When CsKGa2Pb2 (space group P4mm, No. 99) is calculated with PET-MAD-S 1.6 (machine-learned potential) (remark: doubtful: it relaxed to a cell whose proportions differ from the given one's by over 8%), the atomic volume is 35 Å3/atom.

When In5GaNAs5 (space group Cm) is calculated with DFT (r2SCAN), the ΔE_f is -0.3 eV per atom.

We ran r2SCAN+D3(BJ)-ATM on Ge2H4O2SSe (space group Pc) (at 1 GPa) and found that its hole effective mass (harmonic mean over directions) is 1.010 m₀.

When PdTeO3 (space group P21/m) is calculated with evGW0@PBEsol, the computed bandgap energy is 1.6 eV.

When Fe2Rh3Ge (space group P-3m1, No. 164) is calculated with DFT (PBEsol), the computed bandgap energy is 0.0 eV.

When TiCo4Cu (space group F-43m) is calculated with rev-vdW-DF2, the magnetic moment per atom is 0.6 Bohr magnetons per atom.

We ran MGGAC on CrRh2Ni9 (space group P4/mmm, No. 123) and found that its mean density of states in a window of roughly ±0.4 eV centred on E_F is 1.051 states/eV per atom, its electron spin polarization in an energy window around E_F is -34.78 % and its maximum site-projected spin moment is 2.713 μ_B.

We ran r2SCAN+D3(BJ)+SOC on KScS2 (space group P6_3/mmc, No. 194) and found that its computed lowest direct bandgap is 2.876 eV.

When Ta4CoFe3 (space group I4/mmm) is calculated with MACE-MPA-0 (machine-learned potential), the bulk modulus K is 211 GPa.

When C11b Cr2Al (under uniaxial strain of +1.5% in the [001] direction) is calculated with hybrid DFT (HSE06), the computed bandgap energy is 0.0 eV.

We ran MEAM (force field) on Ti3Co13 (space group P-6m2, No. 187) (under 8 GPa pressure) and found that its atomic volume is 11 Å3/atom.

When ZrTaAl (space group P63/mmc) is calculated with EAM (force field), the atomic volume is 20 Å3/atom.

When Ru6HfGe4 (space group P-6m2, No. 187) is calculated with hybrid DFT (HSE06), the ΔE_f is -0.4 eV per atom.

When Mn4CoPd15 (space group P4/mmm, No. 123) is calculated with DFT (PBEsol), the mean density of states in a window of roughly ±0.4 eV centred on E_F is 1.044 states/eV per atom, the electron spin polarization in an energy window around E_F is -6.33 % and the maximum site-projected spin moment is 3.861 μ_B.

We ran DFT (PBEsol) on Ti3Pt2NiSi3 (space group P3m1, No. 156) and found that its bulk modulus K is 175 GPa.

We ran hybrid DFT (HSE06) on LiAuSe (space group Cmcm, No. 63) and found that its ΔE_f is -0.7 eV per atom.

When CaAg2SnTe4 (space group I-42m) is calculated with hybrid DFT (HSE06), the computed bandgap energy is 1.4 eV.

We ran BEEF-vdW on BaMg4GeSi2 (space group P4/mmm, No. 123) and found that its atomic volume is 23 Å3/atom.

We ran r2SCAN+SOC on BaTiP2 (space group R-3m, No. 166) (at the lattice parameters of BaHfP2) and found that its mean density of states in a window of roughly ±0.2 eV centred on E_F is 0.212 states/eV per atom and its Fermi-surface average of v_F is 4.359 10⁵ m/s.

We ran PET-OMat-S (machine-learned potential) on In2Al3N4Sb (space group Imm2, No. 44) and found that its bulk modulus K is 110 GPa.

We ran DFT (PBEsol) on ScGaAl2N4 (space group Cm) and found that its E − E(Pm order, 46% unlike pairs) is -1.176 meV/atom.

We ran SevenNet-l3i5 (machine-learned potential) on CuAuSn8 (space group C222, No. 21) ((010) in-plane biaxial strain of -0.8%) and found that its atomic volume is 25 Å3/atom.

When Cr3Ir13 (space group Amm2, No. 38) is calculated with PET-OMat-S (machine-learned potential), the isotropic shear modulus μ (Hill approximation) is 190.8 GPa, the Young's modulus (Voigt–Reuss–Hill average) is 470.5 GPa, the VRH Poisson's ratio is 0.233, the longitudinal acoustic velocity (polycrystalline average) is 5.290 km/s, the transverse sound velocity v_t of the polycrystalline aggregate is 3.120 km/s and the Debye temperature from elastic constants is 426.4 K.

When Mg3TeSe2 (space group Immm, No. 71) is calculated with TPSS, the hole effective mass (harmonic mean over directions) is 0.482 m₀ and the median photon energy of the optical transitions is 5.166 eV.

When CaCoRuGe2 (space group I-4m2, No. 119) is calculated with SCAN+rVV10, the mean density of states in a window of roughly ±0.2 eV centred on E_F is 0.558 states/eV per atom.

When HfRuGe (space group P-6m2, No. 187) (at the lattice parameters of NbRuGe) is calculated with DFT (PBEsol), the elastic stiffness coefficient c13 is 159.5 GPa, the elastic stiffness coefficient c33 is 349.8 GPa, the elastic stiffness coefficient c44 is 43.26 GPa, the VRH Poisson's ratio is 0.376, the longitudinal acoustic velocity (polycrystalline average) is 5.144 km/s and the transverse sound velocity v_t of the polycrystalline aggregate is 2.293 km/s.

When Nb2WVO8 (space group Cmmm, No. 65) is calculated with SevenNet-0 (machine-learned potential) (remark: not the ground state), the lowest zone-centre optic mode frequency (negative when imaginary) is -363.1 cm-1.

When Nb4Al3 (space group P6/mmm) is calculated with DFT (r2SCAN), the atomic volume is 17 Å3/atom.

When Li2YScSe4 (space group P2/m, No. 10) is calculated with DFT-LDA (remark: doubtful), the CBM effective mass is 0.45 m₀.

We ran HSE06+D3(BJ) on Hf4ZrSSe9 (space group P3m1, No. 156) and found that its atomic volume is 23 Å3/atom.

When GeSnC (space group Fdd2, No. 43) is calculated with DFT (PBEsol) (remark: doubtful: the cells may differ in a second way, such as a distortion that only some of them made, so their differences needn't come from the stated change), the mean density of states in a window of roughly ±0.4 eV centred on E_F is 0.320 states/eV per atom.

We ran rVV10 on C40H24S2 (space group P-1) (at 1 GPa) and found that its maximum first-shell bond length around carbon is 1.489 Å and its ΔV/V is -5.878 %.